Computed values

formula & symmetry & method & surface energy [J m⁻²] \\
\hline
(1 0 1) YRhSi3 surface & I4mm & DFT-r2SCAN & 1.39 \\